First-principles data

Compound, Symmetry, Case, Method, Remark, Result
orthorhombic TiCo6Pt5, "Cmmm, No. 65", -, rVV10, doubtful: it includes the strain energy of another functional's geometry, formation energy per atom -0.17 eV atom⁻¹
cubic Fe4PtPd, "F-43m, No. 216", -, LDA, -, formation energy per atom -0.04 eV atom⁻¹
zinc-blende Si0.5Ge0.5, -, "+2% [001] uniaxial strain, lateral dimensions fixed", LDA, -, hole effective mass (harmonic mean over directions) 0.141 m_e; E(ε) − E(0) 3.673 meV atom⁻¹; uniaxial stress σ (positive in tension) 2.828 GPa
SrIn2O4, Ama2, "+1.5% biaxial strain in the (001) plane, other dimensions held", r²SCAN-L, -, electron band mass 0.32 m_e